Computed values

pristine Ni(111), ordered monolayer of the amine C12H27N (R-NH2 → RNH2*, R = dodecyl), packing density 3.85 molecules/nm², 1 per supercell by rev-vdW-DF2 (remark: not checked against measurements; uncertain by about 0.2 μB) => change in the ferromagnetic slab's spin magnetic moment on monolayer formation -0.2 μB per molecule